DFT results

Formula, Symmetry, System, Theory, DOS within ~0.4 eV of EF [states/eV per atom], E(ε) − E(0) [meV/atom], "Uniaxial stress (+ tensile, − compressive) [GPa]"
Mo2Re2SSe7, Cm, under uniaxial strain of +0.8% in the [001] direction, rev-vdW-DF2, 0.191, 0.541, 1.126